Computed values

[r2SCAN+rVV10] monoclinic BiSbTe3 [P2/m, No. 10], P_i, chemically ordered alloy: net atomic charge of P from Bader analysis, defect charge state +3 = -0.06 e, net atomic charge of P from Bader analysis, defect charge state -1 = -0.52 e